B₈CsF₂KO₁₂ [P321]
functional: DFT-HSE06
theoretical direct gap E_g^dir: 8.36 eV
theoretical E_g (with SOC): 8.12 eV

CP₂Ta₄ [P-62m]
functional: DFT-r2SCAN
400–700 nm absorption cross section per volume of a sphere in water in the small-particle limit: 12 μm²/μm³
700–1350 nm absorption cross section per volume of a sphere in water in the small-particle limit: 5.1 μm²/μm³